{"formula": "CoAgF6", "sg": "P-1, triclinic", "xc": "r2SCAN+U", "net magnetic moment μ [Bohr magnetons per atom]": 0.00}
{"formula": "Al2CuAgS4", "sg": "I-42m, tetragonal", "xc": "r2SCAN+rVV10", "net magnetic moment μ [Bohr magnetons per atom]": 0.00}
{"formula": "TaInO3", "sg": "C2/m, monoclinic", "xc": "HSE06", "net magnetic moment μ [Bohr magnetons per atom]": 0.00}
{"formula": "Cu2SiSe2S", "sg": "Cmc21", "xc": "HSE06", "net magnetic moment μ [Bohr magnetons per atom]": 0.00}
{"formula": "TaOsSb", "sg": "F-43m", "xc": "r²SCAN", "net magnetic moment μ [Bohr magnetons per atom]": 0.00}
{"formula": "Bi-II", "xc": "r2SCAN+rVV10", "net magnetic moment μ [Bohr magnetons per atom]": 0.00}
{"formula": "Y4As3", "sg": "R-3m, rhombohedral", "xc": "r2SCAN+rVV10", "net magnetic moment μ [Bohr magnetons per atom]": 0.00}
{"formula": "Sc2SrO4", "sg": "Cmcm, orthorhombic", "xc": "PBE0", "net magnetic moment μ [Bohr magnetons per atom]": 0.00}
{"formula": "Bi4Ca3O12", "sg": "Im-3m, cubic", "xc": "r²SCAN", "net magnetic moment μ [Bohr magnetons per atom]": 0.00}
{"formula": "Y2LaGe4", "sg": "Immm, orthorhombic", "xc": "r²SCAN", "net magnetic moment μ [Bohr magnetons per atom]": 0.00}
{"formula": "ScGe3Te6", "sg": "P-1, triclinic", "xc": "r2SCAN+rVV10", "net magnetic moment μ [Bohr magnetons per atom]": 0.00}
{"formula": "TeO3", "sg": "R-3c, rhombohedral", "xc": "r2SCAN+rVV10", "net magnetic moment μ [Bohr magnetons per atom]": 0.00}
{"formula": "Al3Pd3Y2Ca", "sg": "Amm2, orthorhombic", "xc": "r2SCAN+rVV10", "net magnetic moment μ [Bohr magnetons per atom]": 0.00}
{"formula": "Rh2PrH7", "sg": "Cmmm, orthorhombic", "xc": "r²SCAN", "remark": "4f moments left out", "net magnetic moment μ [Bohr magnetons per atom]": 0.00}
{"formula": "CuY2Ge4O12", "sg": "P-1, triclinic", "xc": "r2SCAN+U", "remark": "the magnetic order is undecided", "net magnetic moment μ [Bohr magnetons per atom]": 0.05}
{"formula": "TiP", "sg": "Fm-3m, cubic", "xc": "r²SCAN", "net magnetic moment μ [Bohr magnetons per atom]": 0.00}
{"formula": "Ir6Ca4O19", "sg": "I23, cubic", "xc": "r²SCAN", "net magnetic moment μ [Bohr magnetons per atom]": 0.00}
{"formula": "PdNaPS4", "sg": "I4/mcm, tetragonal", "xc": "r2SCAN+rVV10", "net magnetic moment μ [Bohr magnetons per atom]": 0.00}
{"formula": "TbRbS2", "sg": "R-3m, rhombohedral", "xc": "r²SCAN", "remark": "4f moments left out", "net magnetic moment μ [Bohr magnetons per atom]": 0.00}
{"formula": "BiTi5", "sg": "Cmmm, orthorhombic", "xc": "r2SCAN+rVV10", "net magnetic moment μ [Bohr magnetons per atom]": 0.00}
{"formula": "PKU-5 (Al4B6O15)", "xc": "r²SCAN", "net magnetic moment μ [Bohr magnetons per atom]": 0.00}
{"formula": "ZnCd3S4", "sg": "P-43m, cubic", "xc": "r²SCAN", "net magnetic moment μ [Bohr magnetons per atom]": 0.00}
{"formula": "Na4SnO4", "sg": "P-1", "xc": "PBE0", "net magnetic moment μ [Bohr magnetons per atom]": 0.00}
{"formula": "Zr8C4O3", "sg": "C2/m, monoclinic", "xc": "r²SCAN", "net magnetic moment μ [Bohr magnetons per atom]": 0.00}
{"formula": "DyTlTe2", "sg": "R-3m, rhombohedral", "xc": "r²SCAN", "remark": "4f moments left out", "net magnetic moment μ [Bohr magnetons per atom]": 0.00}
{"formula": "SnAg3Mg", "sg": "Cmcm, orthorhombic", "xc": "r2SCAN+rVV10", "net magnetic moment μ [Bohr magnetons per atom]": 0.00}
{"formula": "AgClF", "sg": "C2/c, monoclinic", "xc": "HSE06", "net magnetic moment μ [Bohr magnetons per atom]": 0.00}
{"formula": "catangasite (TaGa3Ca3Si2O14)", "xc": "r²SCAN", "net magnetic moment μ [Bohr magnetons per atom]": 0.00}
{"formula": "GaBaK", "sg": "Cmcm, orthorhombic", "xc": "r²SCAN", "net magnetic moment μ [Bohr magnetons per atom]": 0.00}
{"formula": "Fe3Ni13", "sg": "P4/mmm", "xc": "r²SCAN", "net magnetic moment μ [Bohr magnetons per atom]": 1.16}
{"formula": "Sn4Na3S8", "sg": "P2/m, monoclinic", "xc": "r2SCAN+rVV10", "net magnetic moment μ [Bohr magnetons per atom]": 0.00}
{"formula": "HgMg2Te3", "sg": "Imm2, orthorhombic", "xc": "r2SCAN+rVV10", "net magnetic moment μ [Bohr magnetons per atom]": 0.00}